DFT results

With GGA-PBEsol, we obtain for cubic AuCoRu6 [Pm-3] (remark: doubtful: two programs disagree under PBEsol) an extinction coefficient at 589 nm of 4.717.